{"formula": "cubic zinc-blende GaN with 25% of the cations substituted by Be and 25% by Sn", "case": "fully relaxed, single Ga₂₄Be₁₂Sn₁₂N₄₈ SQS", "xc": "r²SCAN+rVV10", "effective coordination number of gallium": 4.0, "mean Ga bond length [Å]": 1.948, "effective coordination number of tin": 4.0, "mean Sn bond length [Å]": 2.050, "effective coordination number of beryllium": 3.9, "mean Be bond length [Å]": 1.815}